Calculated properties

* theta-Ga$_2$Cu(001) surface, 17.3 Å thick film: HSE calculated band gap 0.00 eV
* WTa$_2$CN$_2$ (space group P1, no. 1), neutral vacant Ta site (VTa) (6-fold site), 36 atoms/cell: DFT-LDA density of states within about 0.4 eV of the Fermi level 0.210 states/eV per atom
* Ru$_2$CoIr$_{12}$ (space group I4/m, no. 87): GGA-PBEsol density of states within about 0.4 eV of the Fermi level 0.978 states/eV per atom, spin polarisation near the Fermi level -0.97 %, largest spin moment on one atom 0.758 μB, energy of mixing from Ir4Co and Ir4Ru in the I4/m structure 4.347 meV/atom
* B$_4$CO$_4$(110) surface (space group I-4, no. 82), 8.1 Å thick film: DFT-LDA calculated band gap 3.87 eV